Calculations on monoclinic Ti₃ZrS₂O₆ [C2/m, #12] with PBE (remark: doubtful: the gap is so narrow that the bands may be inverted) yield a directionally averaged hole effective mass (harmonic mean) of 0.383 mₑ.

With PBE+D2, we obtain for monoclinic Al₂LiNaO₄ [C2/m, #12] (remark: doubtful) a directionally averaged hole effective mass (harmonic mean) of 2.420 mₑ.

Calculations on MgZn5S2Se3Te [Pm] with r2SCAN yield a directionally averaged hole effective mass (harmonic mean) of 0.376 mₑ and a Zn₆S₂Se₃Te–Mg₆S₂Se₃Te mixing energy (Pm endmembers as reference) of 16.61 meV atom⁻¹.

With LDA, we obtain for an isolated sheet of Ga₄Al₂Se₃S₃ (remark: doubtful) a directionally averaged hole effective mass (harmonic mean) of 3.261 mₑ.

With PBEsol, we obtain for monoclinic SnK₄SiO₆ [P2₁/m, #11] (remark: doubtful) a directionally averaged hole effective mass (harmonic mean) of 1.999 mₑ.

Calculations on cubic AgCu₃Cl₄ [P4̄3m, #215] with LDA (remark: doubtful: the gap is so narrow that the bands may be inverted) yield a directionally averaged hole effective mass (harmonic mean) of 0.581 mₑ.

With rev-vdW-DF2, we obtain for a sheet of alpha-SnSe [Pnma] (3 layers) a directionally averaged hole effective mass (harmonic mean) of 0.203 mₑ.

Calculations on an isolated sheet of orthorhombic Ge₂SSe [Pmc2₁, #26] (3 layers) with rVV10 yield a directionally averaged hole effective mass (harmonic mean) of 0.580 mₑ.

Calculations on orthorhombic Hg₂Mg₂Se₃S [Fmm2, #42] with PBEsol yield a directionally averaged hole effective mass (harmonic mean) of 0.208 mₑ, a G_Hill of 14.84 GPa, a Young's modulus (Voigt–Reuss–Hill average) of 40.61 GPa, a maximum phonon frequency at Γ (simulation cell) of 331.5 cm^-1, a MgHgS₂–MgHgSe₂ mixing energy (P4̄m2 endmembers as reference) of 2.461 meV atom⁻¹ and a Poisson's ratio νH in the Hill approximation of 0.368.

Calculations on monoclinic Sn₂GeN₄ [P2₁/m, #11] with PBEsol (remark: doubtful) yield a directionally averaged hole effective mass (harmonic mean) of 4.247 mₑ.

Calculations on CuAgZn4In2Se8 [Amm2] with PBE+D3 yield a directionally averaged hole effective mass (harmonic mean) of 0.131 mₑ and a CuZn₂InSe₄–AgZn₂InSe₄ mixing energy (I4̄2m endmembers as reference) of 2.414 meV atom⁻¹.

With PBEsol, we obtain for α-gallium oxide [R3̄c, #167] a directionally averaged hole effective mass (harmonic mean) of 1.415 mₑ.

With LDA, we obtain for GaAlAsSb [R3m] a directionally averaged hole effective mass (harmonic mean) of 0.118 mₑ, a G_Hill of 36.40 GPa, a Young's modulus (Voigt–Reuss–Hill average) of 91.89 GPa, a c11 of 120.5 GPa and a c12 of 40.27 GPa.

Calculations on hexagonal boron nitride (BN) [P6̄m2, #187] with LDA (remark: doubtful) yield a directionally averaged hole effective mass (harmonic mean) of 0.874 mₑ.

Calculations on monoclinic AlGaYN₃ [P2₁, #4] with PBEsol yield a directionally averaged hole effective mass (harmonic mean) of 1.347 mₑ, a G_Hill of 66.33 GPa, a Young's modulus (Voigt–Reuss–Hill average) of 175.6 GPa, a Poisson's ratio νH in the Hill approximation of 0.323, a longitudinal acoustic velocity (polycrystalline average) of 7.164 km s⁻¹ and a transverse elastic wave velocity in the polycrystal of 3.660 km s⁻¹.

With LDA, we obtain for monoclinic CSi₁₁ [C2, #5] (remark: doubtful: it relaxed to a cell whose proportions differ from the given one's by over 8%) a directionally averaged hole effective mass (harmonic mean) of 0.242 mₑ.

With PBE, we obtain for monoclinic GaAl₃PAs₂Sb [Cm, #8] a directionally averaged hole effective mass (harmonic mean) of 0.179 mₑ, a G_Hill of 37.98 GPa, a Young's modulus (Voigt–Reuss–Hill average) of 94.96 GPa, a maximum phonon frequency at Γ (simulation cell) of 374.4 cm^-1, a Ga₄PAs₂Sb–Al₄PAs₂Sb mixing energy (P4̄2m endmembers as reference) of 2.111 meV atom⁻¹ and a Poisson's ratio νH in the Hill approximation of 0.250.

With PBE, we obtain for orthorhombic TiHfSi₂O₈ [Imm2, #44] a directionally averaged hole effective mass (harmonic mean) of 1.701 mₑ.

Calculations on Y4Hf3ZrO14 [R-3m] with PBE (remark: doubtful) yield a directionally averaged hole effective mass (harmonic mean) of 0.793 mₑ.

With AM05, we obtain for monoclinic Ga₃Al₃As₄Sb₂ [Cm, #8] a directionally averaged hole effective mass (harmonic mean) of 0.132 mₑ and a Ga₃As₂Sb–Al₃As₂Sb mixing energy (Imm2 endmembers as reference) of 3.371 meV atom⁻¹.

With PBE, we obtain for SnGe5N8 [Pm] (remark: doubtful) a directionally averaged hole effective mass (harmonic mean) of 5.001 mₑ.

Calculations on SiGeC2O8 [P1] with PBE yield a directionally averaged hole effective mass (harmonic mean) of 4.517 mₑ.

With PBE, we obtain for cubic AuAgNa₆O₂ [Fm3̄m, #225] a directionally averaged hole effective mass (harmonic mean) of 0.464 mₑ and a Na₃AuO–Na₃AgO mixing energy (Pm3̄m endmembers as reference) of 0.066 meV atom⁻¹.

With r2SCAN+D3(BJ), we obtain for rhombohedral Nb₃TaLi₂Na₂O₁₂ [R3, #146] a directionally averaged hole effective mass (harmonic mean) of 2.639 mₑ.